Simulation summary

With PBE+D3, we obtain for a neutral Cd vacancy (site 1 of 4) in Cd2HgS3 (P3m1) (36-atom cell) (remark: doubtful) a total spin moment per cell of 0.441 Bohr magnetons and a maximum local spin moment of 0.073 Bohr magnetons. Calculations on a neutral In vacancy (V(In)) (site 2 of 3) in ScInN₂ (scandium indium nitride) (P3m1) (36-site supercell) with r²SCAN (remark: doubtful: the moment doesn't fit the electron count, so bands are partly filled on this k-mesh) yield a total spin moment per cell of 1.224 Bohr magnetons and a maximum local spin moment of 0.111 Bohr magnetons. With PBE+D3(BJ), we obtain for a neutral Ga-on-Se antisite (Ga(Se)) in a sheet of Ga₂TeSe (36-site supercell) a total spin moment per cell of 1 Bohr magnetons and a maximum local spin moment of 0.295 Bohr magnetons. With PBE, we obtain for a Ga substitutional on Ge (Ga(Ge)) in GeSiC₂ (P-4m2) (1 in every 8 substituted) (remark: doubtful) a total spin moment per cell of 0.305 Bohr magnetons and a maximum local spin moment of 0.012 Bohr magnetons. Calculations on Pb substituting for Al in AlPO4 (I-4) (under -1% of biaxial strain in the (001) plane, 1 in 8) with r²SCAN+rVV10 yield a total spin moment per cell of 1 Bohr magnetons and a maximum local spin moment of 0.217 Bohr magnetons. Calculations on a neutral K vacancy (V(K)) (site 1 of 2) in K₂O₆BrCl (R3m) (70-site supercell) with LDA (remark: doubtful: the moment doesn't fit the electron count, so bands are partly filled on this k-mesh) yield a total spin moment per cell of 0.646 Bohr magnetons and a maximum local spin moment of 0.022 Bohr magnetons. With optB86b-vdW, we obtain for a C substitutional on N (C(N)) (site 2 of 4) in GeSi₂N₄ (P2₁/m) (12.5% C doping) a total spin moment per cell of 1 Bohr magnetons and a maximum local spin moment of 0.345 Bohr magnetons. Calculations on a neutral Nb vacancy in ilmenite-type LiNbO3 (R-3) (40-atom cell) with r²SCAN yield a total spin moment per cell of 5 Bohr magnetons and a maximum local spin moment of 0.874 Bohr magnetons. Calculations on P substituting for O in TiO2 (P3121) (1 in 18) with r²SCAN yield a total spin moment per cell of 1 Bohr magnetons and a maximum local spin moment of 0.409 Bohr magnetons. Calculations on a N substitutional on O (N(O)) (next to 2 Ge and 1 Ti) in TiGeO₄ (Cmmm) (6.25% N doping) with PBEsol yield a total spin moment per cell of 0.998 Bohr magnetons and a maximum local spin moment of 0.556 Bohr magnetons. Calculations on a neutral Cd vacancy (V(Cd)) in CdZn₂Se₃ (cadmium zinc selenide) (P3m1) (24-site supercell) with r²SCAN (remark: doubtful: the moment doesn't fit the electron count, so bands are partly filled on this k-mesh) yield a total spin moment per cell of 0.778 Bohr magnetons and a maximum local spin moment of 0.078 Bohr magnetons. Calculations on Te substituting for Cl in alpha-BeCl2 (Ibam) (25% Te) with LDA yield a total spin moment per cell of 1 Bohr magnetons and a maximum local spin moment of 0.371 Bohr magnetons. With r²SCAN+rVV10, we obtain for a Bi substitutional on S (Bi(S)) (site 5 of 5) in Mo₄S₅Se₃ (P3m1) (1 in every 15 substituted) (remark: doubtful: the moment doesn't fit the electron count, so bands are partly filled on this k-mesh) a total spin moment per cell of 0.875 Bohr magnetons and a maximum local spin moment of 0.227 Bohr magnetons. Calculations on a Ge substitutional on P (Ge(P)) in high-temperature tetragonal NbPO₅ (1 in every 4 substituted) with WC (remark: doubtful) yield a total spin moment per cell of 0.001 Bohr magnetons and a maximum local spin moment of 0.000 Bohr magnetons. Calculations on a neutral Cl self-interstitial (Clᵢ) in Mg₃ICl₅ (P31m) (27-site supercell) with r²SCAN+D3(BJ) yield a total spin moment per cell of 1 Bohr magnetons and a maximum local spin moment of 0.435 Bohr magnetons. Calculations on a Mn substitutional on Ti (Mn(Ti)) in Sr₂TiNbO₆ (strontium titanium niobium oxide) (P4/mmm) (1 in every 4 substituted) with HSE06 yield a total spin moment per cell of 3.439 Bohr magnetons and a maximum local spin moment of 4.106 Bohr magnetons. Calculations on a Fe substitutional on Ga (Fe(Ga)) (site 2 of 2) in Ga₃AlAs₄ (gallium aluminum arsenide) (P-42m) (-1.2% biaxial strain in the (001) plane, 1/12 doping) with MS2 yield a total spin moment per cell of 5 Bohr magnetons and a maximum local spin moment of 3.410 Bohr magnetons. With rVV10, we obtain for Pb substituting for Mn in MnTaSe2Te2 (P-6m2) (1 in 4) (remark: not the ground state; doubtful) a total spin moment per cell of 7.547 Bohr magnetons. With PBE+D3, we obtain for a neutral Al vacancy (V(Al)) (site 2 of 2) in Ga₂AlN₃ (gallium aluminum nitride) (P3m1) (36-site supercell) a total spin moment per cell of 3 Bohr magnetons and a maximum local spin moment of 0.601 Bohr magnetons. Calculations on a neutral Mg vacancy (V(Mg)) (site 3 of 3) in Mg₅ZnO₆ (magnesium zinc oxide) (C2/m) (24-site supercell) with LDA yield a total spin moment per cell of 2 Bohr magnetons and a maximum local spin moment of 0.297 Bohr magnetons. With PBE, we obtain for a Bi substitutional on Te (Bi(Te)) in Cd₂SeTe (P3m1) (1 in every 9 substituted) (remark: doubtful: the moment doesn't fit the electron count, so bands are partly filled on this k-mesh) a total spin moment per cell of 0.529 Bohr magnetons and a maximum local spin moment of 0.098 Bohr magnetons. With PW91, we obtain for a neutral Fe vacancy in FeOF (Pmn21) (24-atom cell) a total spin moment per cell of 1.948 Bohr magnetons and a maximum local spin moment of 3.339 Bohr magnetons. With HSE06, we obtain for a vanadium substitutional on Y in half-Heusler YPtSb (25% V doping) a total spin moment per cell of 1.998 Bohr magnetons and a maximum local spin moment of 2.096 Bohr magnetons. With HSEsol, we obtain for Zr substituting for Gd in GdO (F-43m) (1 in 16) (remark: doubtful: the k-mesh, or the interpolation on it, may be too coarse) a total spin moment per cell of 112.3 Bohr magnetons. Calculations on a Hg substitutional on In (Hg(In)) (site 4 of 5) in In₅AlN₆ (indium aluminum nitride) (Cm) (1 in every 15 substituted) with PW91 (remark: doubtful) yield a total spin moment per cell of 0.000 Bohr magnetons and a maximum local spin moment of 0.000 Bohr magnetons. Calculations on a N substitutional on O (N(O)) (6-fold site) in tetragonal SrHfO₃ (I4/mcm) (1 in every 18 substituted) with PBEsol yield a total spin moment per cell of 1 Bohr magnetons and a maximum local spin moment of 0.465 Bohr magnetons. Calculations on neutral F at an interstitial site (Fᵢ) in Nb₂O₅ (niobium oxide) (Pbam) (28-site supercell) with AM05 (remark: doubtful) yield a total spin moment per cell of 0.004 Bohr magnetons and a maximum local spin moment of 0.001 Bohr magnetons. Calculations on a vanadium substitutional on Ti in ZrTiN₂ (zirconium titanium nitride) (R-3m) (25% V doping) with LDA (remark: doubtful) yield a total spin moment per cell of 0.000 Bohr magnetons. With HSE06, we obtain for a Cl substitutional on O (Cl(O)) in Cs₃CuO (cesium copper oxide) (P6₃/mmc) (1 in every 6 substituted) (remark: doubtful) a total spin moment per cell of 1 Bohr magnetons. With PBE, we obtain for a neutral F vacancy (V(F)) in rutile MgF₂ (24-site supercell) a total spin moment per cell of 1 Bohr magnetons and a maximum local spin moment of 0.021 Bohr magnetons. Calculations on a neutral Mg vacancy in MgCu2O4 (C2/c) (28-atom cell) with r²SCAN yield a total spin moment per cell of 2 Bohr magnetons and a maximum local spin moment of 0.288 Bohr magnetons. With HSE06, we obtain for a C substitutional on N (C(N)) (next to 3 Al and 1 Ga) in Ga₃AlN₂P₂ (P3m1) (1 in every 8 substituted) (remark: doubtful) a total spin moment per cell of 0.500 Bohr magnetons and a maximum local spin moment of 0.063 Bohr magnetons.